First-principles data

[r2SCAN+rVV10] triclinic scandium iridium bromide Sc12Ir3Br16 (P-1): volume per atom = 28 Å^3/atom
[DFT-r2SCAN] orthorhombic Sr-Au-Zn compound SrAu10Zn2 (Fmmm): volume per atom = 19 Å^3/atom